| crystal | symmetry | method | result |
|---|---|---|---|
| ScAsSe | Pnma, orthorhombic | r2SCAN | hole mass (along b) 0.27 m_e; hole mass (along a) 0.29 m_e; hole mass (along c) 2.3 m_e |
| Ce2TeS2 | P-3m1 | r2SCAN+rVV10 | hole mass (in the ab plane) 3.4 m_e; hole mass (along c) 37 m_e |
| PdTcI6 | C2/m, monoclinic | r2SCAN+rVV10 | hole mass (at 6° from [101]) 0.55 m_e; hole mass (at 5° from [10−1]) 6.2 m_e; hole mass (along b) 12 m_e |
| CsRbTcI6 | P312, trigonal | r2SCAN+rVV10 | hole mass (along c) 13 m_e |
| Ga2AlTe3 | C2/m, monoclinic | r2SCAN+rVV10 | hole mass (at 4° from a) 0.30 m_e; hole mass (along b) 1.1 m_e; hole mass (at 4° from the normal to the ab plane) 3.5 m_e |
| MgFeBr4 | C2/m, monoclinic | r2SCAN+U+rVV10 | hole mass (along a) 1.9 m_e; hole mass (along b) 5.6 m_e |
| Ag3AsO4 | C2/c, monoclinic | r2SCAN | hole mass (at 11° from the normal to the ab plane) 1.4 m_e; hole mass (along b) 2.2 m_e; hole mass (at 11° from a) 3.0 m_e |
| BaCd3Br8 | R-3m, rhombohedral | r2SCAN+rVV10 | hole mass (in the ab plane) 2.8 m_e; hole mass (along c) 1.1 m_e |